Mo3Se2S4 (space group P3m1)
functional: r2SCAN+rVV10
mean electron effective mass: 0.66 electron masses

RuSbO4 (space group I4_1md)
functional: DFT (r2SCAN)
gap slope with pressure: 18.4 meV/GPa
calculated gap slope with log volume: -4.16 eV
calculated least direct gap slope with log volume: 0.28 eV
log moment slope with log volume: 0.56
hydrostatic bulk modulus: 226 GPa